Simulation summary

At the LDA level, the (11$\bar{2}$0) TiMoN$_{2}$ surface (P$\bar{6}$m2, No. 187) (d$_{slab}$ = 4.3 Å) shows an E$_{vac}$ − E$_{F}$ of 3.9 eV.
At the PBEsol level, a (010) slab of NaO$_{2}$ (thickness ≈ 8 Å) shows an E$_{vac}$ − E$_{F}$ of 4.7 eV.
At the r²SCAN level, a (111) slab of In (thickness ≈ 8 Å) shows an E$_{vac}$ − E$_{F}$ of 3.9 eV.
At the LDA level, the (001) Ag surface (d$_{slab}$ = 6.2 Å) shows an E$_{vac}$ − E$_{F}$ of 4.7 eV. In the lab, it shows a work function of 4.64 eV (fcc, single crystal, (001) face).
At the r2SCAN+rVV10 level, a freestanding sheet of ZrMo$_{3}$Se$_{3}$Te$_{5}$ (Pm, No. 6) (number of layers: 1) (remark: doubtful) shows an E$_{vac}$ − E$_{F}$ of 5.5 eV.
According to LDA, the (100) surface of TiNbO4 (I-4m2) (7.8 Å film) has an E$_{vac}$ − E$_{F}$ of 4.1 eV.
According to r²SCAN, a zinc substitutional in a sheet of P (1 out of 32) has an E$_{vac}$ − E$_{F}$ of 5.8 eV.
According to rVV10, a freestanding sheet of TaSnSe$_{4}$ (P2/m, No. 10) (2 ML) has an E$_{vac}$ − E$_{F}$ of 5.4 eV.
According to PBE, a (110) slab of CoNiAl$_{2}$ (thickness ≈ 10 Å, Mn substituted for the outermost Al) has an E$_{vac}$ − E$_{F}$ of 4.8 eV.
According to WC, the (001) InGaBi$_{2}$ surface (P$\bar{4}$m2, No. 115) (d$_{slab}$ = 19.2 Å) has an E$_{vac}$ − E$_{F}$ of 4.2 eV.
According to LDA, the (0001) rhombohedral Sb surface (R$\bar{3}$m, No. 166) (d$_{slab}$ = 14.7 Å) has an E$_{vac}$ − E$_{F}$ of 4.4 eV. Experiment gives Sb (rhombohedral, R-3m) a work function of 4.6 eV.
At the PBE level, the (100) YAl$_{2}$N$_{3}$ surface (P2$_{1}$/m, No. 11) (d$_{slab}$ = 5.6 Å) shows an E$_{vac}$ − E$_{F}$ of 3.0 eV.
According to RPBE, the (111) surface of bcc Fe (Im-3m) (6.4 Å film) has an E$_{vac}$ − E$_{F}$ of 3.9 eV. Experimentally, it has a work function of 4.81 eV (bcc, single crystal, (111) face, photoemission).
According to PBE, the (100) HfNi$_{2}$Si$_{2}$ surface (I4/mmm, No. 139) (d$_{slab}$ = 5.6 Å) has an E$_{vac}$ − E$_{F}$ of 4.6 eV.
At the PBE level, the (001) CoCu$_{2}$ surface (I4/mmm, No. 139) (d$_{slab}$ = 11.0 Å) shows an E$_{vac}$ − E$_{F}$ of 4.5 eV.
According to PBEsol, a (001) slab of CaSi (thickness ≈ 8 Å, Ba substituted for the outermost Ca) has an E$_{vac}$ − E$_{F}$ of 2.1 eV.
According to LDA, the (11$\bar{2}$0) TiWN surface (P3m1, No. 156) (d$_{slab}$ = 7.5 Å) has an E$_{vac}$ − E$_{F}$ of 3.4 eV.
At the r²SCAN level, the (010) surface of PdNiSi2 (Pmc21) (11.9 Å film) shows an E$_{vac}$ − E$_{F}$ of 4.3 eV.
According to PBE, the (010) Ni$_{2}$GeSi surface (Pmn2$_{1}$, No. 31) (d$_{slab}$ = 15.8 Å) has an E$_{vac}$ − E$_{F}$ of 4.4 eV.
According to PBEsol, the (100) FeCo$_{2}$Ni$_{2}$ surface (C2/m, No. 12) (d$_{slab}$ = 10.6 Å) has an E$_{vac}$ − E$_{F}$ of 4.7 eV.
At the PBEsol level, a (001) slab of PdAl (thickness ≈ 7 Å, Pt substituted for the outermost Al) shows an E$_{vac}$ − E$_{F}$ of 5.0 eV.
According to PBEsol, the (100) MnP-type PdSi surface (Pnma, No. 62) (d$_{slab}$ = 8.3 Å) has an E$_{vac}$ − E$_{F}$ of 4.9 eV.
At the LDA level, the (11$\bar{2}$0) InBi surface (P6$_{3}$/mmc, No. 194) (d$_{slab}$ = 4.3 Å) shows an E$_{vac}$ − E$_{F}$ of 4.6 eV.
At the RPBE level, the (110) TiTaSi$_{4}$ surface (F222, No. 22) (d$_{slab}$ = 8.3 Å) shows an E$_{vac}$ − E$_{F}$ of 4.1 eV.
At the r2SCAN+SOC level, a (10$\bar{1}$0) slab of TiReSi (thickness: approx. 8 Å, indexing: ordered cell, substitution: W for outermost Re) shows an E$_{vac}$ − E$_{F}$ of 4.6 eV.
At the r2SCAN+SOC level, a freestanding sheet of TiSnSe$_{4}$ (P2/m, No. 10) (2 ML) shows an E$_{vac}$ − E$_{F}$ of 5.9 eV.
According to PBEsol, a sheet of Hf3ZrSn4Te16 has an E$_{vac}$ − E$_{F}$ of 5.2 eV.
According to PBEsol, a (11$\bar{2}$0) slab of Li (thickness ≈ 8 Å, Sc substituted for the outermost Li) has an E$_{vac}$ − E$_{F}$ of 3.2 eV.
According to PBEsol, the (001) TiGeSi surface (C2/c, No. 15) (d$_{slab}$ = 4.4 Å) has an E$_{vac}$ − E$_{F}$ of 4.0 eV.
At the PBE level, the (010) FeNiB$_{2}$ surface (Pmn2$_{1}$, No. 31) (d$_{slab}$ = 10.4 Å) (remark: doubtful) shows an E$_{vac}$ − E$_{F}$ of 4.5 eV.
At the PBE level, the (001) surface of Ti3Sn (Cmcm) (7.0 Å film) shows an E$_{vac}$ − E$_{F}$ of 4.2 eV.
According to WC, the (010) GaAlSb$_{2}$ surface (Cm, No. 8) (d$_{slab}$ = 5.6 Å) has an E$_{vac}$ − E$_{F}$ of 4.3 eV.